Calculated properties

When CSiTi₄ (Imma, No. 74) is calculated with PET-OMAD-S (machine-learned potential), the mean atomic volume is 15.1 Å3/atom.
When F₄FeKNa (Amm2, No. 38) is calculated with PW91, the calculated band gap is 0.48 eV.
We ran rev-vdW-DF2 on Lu2AuAlSe5 (P3m1) (at 1 GPa) and found that its mean atomic volume is 23.2 Å3/atom.
When CuS₂Zn (P4̄m2, No. 115) (biaxial ε∥ = +2%, (110) plane) is calculated with r2SCAN, the electronic DOS in a window of about ±0.2 eV centered on the Fermi energy is 0.638 states/eV per atom and the mean Fermi speed is 3.260 10⁵ m/s.
We ran PBEsol on C₃NTi₄ (R3̄m, No. 166) ((0001) plane strained biaxially by +2.4%, remaining dimensions unchanged) and found that its average nearest-neighbor distance is 2.155 Å, its minimum first-shell coordination distance d_min of N is 2.184 Å and its maximum first-shell bond length around nitrogen is 2.184 Å.
In the lab, Si0.5Ge0.5 (alloy, amorphous) shows an optical gap of 1.45 eV (film, hydrogenated a-Si,Ge:H, about 50 at.% Ge, glow discharge, Tauc plot). We ran optB86b-vdW on GeSi (I4̄m2, No. 119) and found that its calculated band gap is 0.00 eV.
We ran PET-OMat-S (machine-learned potential) on SSe₂Sn₄Te (Pmmm, No. 47) and found that its mean atomic volume is 28.3 Å3/atom.
When AlGaInP₃ (Imm2, No. 44) is calculated with GFN1-xTB (tight binding), the lowest Γ-point phonon frequency excluding acoustic modes (imaginary reported as negative) is 66.52 1/cm.
We ran r2SCAN on MoO₅V (P4/n, No. 85) (strained +3.6% in shear between [001] and [110]) and found that its magnetic moment per atom is 0.14 μB/atom.
We ran PBE+U on As₂CdCo₂O₈ (Fddd, No. 70) and found that its mean atomic volume is 13.4 Å3/atom.
When GaInNSb (R3m, No. 160) is calculated with PBEsol, the crystal density is 6.215 g/cc, the average nearest-neighbor distance is 2.181 Å, the lattice parameter a is 3.874 Å, the c-axis length is 19.75 Å and the average distance from the N site to its 4 nearest neighbors is 2.209 Å.
We ran PBEsol on CoNi₃Sn₄ (R3, No. 146) and found that its crystal density is 9.448 g/cc, its average nearest-neighbor distance is 2.614 Å, its lattice parameter a is 7.064 Å, its c-axis length is 8.662 Å and its average distance from the Sn site to its 13 nearest neighbors is 2.872 Å.